Simulation summary

At the r2SCAN+rVV10 level, Ba<sub>2</sub>ZrO<sub>4</sub> (110) (I4/mmm)/K<sub>2</sub>PdCl<sub>4</sub> (100) (P4/mmm) shows a work of separation of 0.405 J/m², a shortest distance across of 2.57 Å and an interface dipole of 2.16 eV.

At the HSE06 with spin–orbit coupling level, the Ge<sub>0.84375</sub>Si<sub>0.15625</sub>/Ge<sub>0.71875</sub>Si<sub>0.28125</sub> heterojunction, strained to Si<sub>0.625</sub>Ge<sub>0.375</sub> (001) shows an electron barrier from the first layer into the second of -0.0545 eV, a hole barrier from the first layer into the second of 0.131 eV, a calculated first layer's gap of 0.735 eV and a calculated second layer's gap of 0.811 eV.

At the r2SCAN+rVV10 with HSE06 band edges level, P-3m1 Pr2O2Se(0001) on R-3m Sb2Te2Se(0001) (remark: 4f levels left out) shows a valence offset (film less substrate) of -0.182 eV and a conduction offset (film less substrate) of 2.61 eV.

At the r2SCAN+rVV10 with HSE06 band edges level, ScAl<sub>3</sub> (100) (Pm-3m) on top of Mg<sub>2</sub>NF (001) (I4<sub>1</sub>/amd) (remark: this method failed a lab check: a barrier's change between two metals on one substrate) shows an electron barrier of 1.12 eV and a hole barrier of 2.56 eV.

According to HSE06 with spin–orbit coupling, the MgSe/MgTe<sub>0.1875</sub>Se<sub>0.8125</sub> heterojunction, strained to ZnTe (001) has an electron barrier from the first layer into the second of 0.0314 eV, a hole barrier from the first layer into the second of -0.439 eV, a calculated first layer's gap of 3.39 eV and a calculated second layer's gap of 2.98 eV.

At the r2SCAN+rVV10 level, W<sub>0.75</sub>Mo<sub>0.25</sub>S<sub>2</sub>/WSSe bilayer shows a binding energy of 18.0 meV/Å², a spacing of 3.50 Å and an interface dipole of 0.0643 eV.

According to r2SCAN+rVV10, Fm-3m SrF2(111) on P4/nmm ThOTe(001) has a work of separation of 0.222 J/m², a shortest distance across of 3.17 Å and an interface dipole of 0.0147 eV.

According to HSE06 with spin–orbit coupling, In0.3125Al0.375Ga0.3125As0.8125P0.1875/InP on InP(110) has an electron barrier from the first layer into the second of -0.0877 eV, a hole barrier from the first layer into the second of 0.259 eV, a calculated first layer's gap of 1.21 eV and a calculated second layer's gap of 1.38 eV.